Simulation summary

Measurements on CoPt (P4/mmm) find a formation enthalpy of -26.8 kJ/mol (ordered).
Q: What does MACE-MPA-0 (machine-learned potential) give for orthorhombic CoPt (space group No. 62)?
A: The energy of formation is -0.1 eV/atom.

Q: What does r²SCAN give for monoclinic Pb₂SiTeSe₃ (space group No. 11)?
A: The energy of formation is -0.5 eV/atom.

Task: estimate the RPA@r2SCAN result for SnGeO4 (space group I-4m2).
Answer: energy of formation -1.8 eV/atom

Task: estimate the vdW-DF result for orthorhombic Ni₄P₂O₉ (space group No. 62) (remark: doubtful: it includes the strain energy of another functional's geometry).
Answer: energy of formation -1.4 eV/atom

Q: What does PET-MAD-S 1.6 (machine-learned potential) give for hexagonal RbCuSe (space group No. 194)?
A: The energy of formation is -0.8 eV/atom.

Task: estimate the BEEF-vdW result for monoclinic Ca₅MgTe₅S (space group No. 8) (remark: doubtful: it includes the strain energy of another functional's geometry).
Answer: energy of formation -1.6 eV/atom

Task: estimate the r2SCAN+rVV10 result for rhombohedral LiCdSeH (space group No. 166) (remark: doubtful: it includes the strain energy of another functional's geometry).
Answer: energy of formation -0.5 eV/atom

Q: What does r²SCAN give for AuHg2AlS4 (space group I-42m)?
A: The energy of formation is -0.5 eV/atom.

Q: What does vdW-DF2 give for tetragonal ZrRu₂N (space group No. 129)?
A: The energy of formation is -0.7 eV/atom.

Q: What does GGA-PBEsol give for tetragonal SnPb₄S₃Se₂ (space group No. 139)?
A: The energy of formation is -0.5 eV/atom.

Task: estimate the TPSS result for monoclinic Bi₃SbSe₃ (space group No. 11) (remark: doubtful: it includes the strain energy of another functional's geometry).
Answer: energy of formation -0.3 eV/atom

Task: estimate the GGA-PBEsol result for rhombohedral CsS₃Cl (space group No. 160).
Answer: energy of formation -0.4 eV/atom

Q: What does r²SCAN give for monoclinic MoSn₃S₅Se₃ (space group No. 8)?
A: The energy of formation is -0.4 eV/atom.

Task: estimate the GGA-PBEsol result for tetragonal Mn₂CoSi (space group No. 139) (remark: doubtful).
Answer: energy of formation -0.4 eV/atom

Task: estimate the PET-OMat-S (machine-learned potential) result for rhombohedral VRuNiSi₃ (space group No. 160).
Answer: energy of formation -0.3 eV/atom

Task: estimate the AM05 result for orthorhombic Cu₃In₂ (space group No. 70) (remark: doubtful: it includes the strain energy of another functional's geometry).
Answer: energy of formation 0.2 eV/atom

Q: What does MS2 give for trigonal Ga₄NP₃ (space group No. 156) (remark: doubtful: it includes the strain energy of another functional's geometry)?
A: The energy of formation is -0.3 eV/atom.

Task: estimate the rSCAN result for MnPt3Se8 (space group C2/m) (remark: doubtful: it includes the strain energy of another functional's geometry).
Answer: energy of formation -0.5 eV/atom

Q: What does RPA@r2SCAN give for Mg2HfIn (space group P4/mmm)?
A: The energy of formation is -0.1 eV/atom.

Task: estimate the N12 result for hexagonal KBaBi (space group No. 189).
Answer: energy of formation -0.5 eV/atom

Task: estimate the r2SCAN+D3(BJ) result for triclinic C₄H₁₂Br₆O₄Ta₂ (space group No. 2).
Answer: energy of formation -0.9 eV/atom

Task: estimate the HSE result for tetragonal CrMnPt₄Al₂ (space group No. 123) (remark: not the ground state).
Answer: energy of formation -0.9 eV/atom

Task: estimate the r²SCAN result for cubic KSrHfNbO₆ (space group No. 216).
Answer: energy of formation -3.3 eV/atom

Task: estimate the MACE-MPA-0 (machine-learned potential) result for orthorhombic NaSb₃O₄Br₂ (space group No. 38).
Answer: energy of formation -1.5 eV/atom

Q: What does LDA give for hexagonal RbPbBi (space group No. 186) (remark: doubtful: it includes the strain energy of another functional's geometry)?
A: The energy of formation is -0.3 eV/atom.

Q: What does GGA-PBEsol give for orthorhombic Fe₅Ni₆Al (space group No. 71)?
A: The energy of formation is -0.1 eV/atom.

Q: What does GGA-PBEsol give for orthorhombic Ni₆Al₅Sn (space group No. 65)?
A: The energy of formation is -0.6 eV/atom.

Task: estimate the SCAN result for trigonal Ba₃Mg₂Cu₂As₄ (space group No. 164) (remark: doubtful: it includes the strain energy of another functional's geometry).
Answer: energy of formation -1.0 eV/atom

Q: What does HSE give for orthorhombic Rh₂CuNiAl₂ (space group No. 63) (remark: doubtful: it includes the strain energy of another functional's geometry)?
A: The energy of formation is -0.4 eV/atom.

Q: What does optB88-vdW give for orthorhombic Ru₃Al₂B₂ (space group No. 65)?
A: The energy of formation is -0.4 eV/atom.

Measurements on Bi2Te3 (R-3m) find a formation enthalpy of -78.24 kJ/mol (298 K).
Q: What does PET-OMat-S (machine-learned potential) give for orthorhombic bismuth(III) telluride (space group No. 43) (remark: doubtful: it relaxed to a cell whose proportions differ from the given one's by over 8%)?
A: The energy of formation is -0.1 eV/atom.

Task: estimate the MACE-MPA-0+D3(BJ) (machine-learned potential) result for GeBiTe3 (space group R-3).
Answer: energy of formation -0.2 eV/atom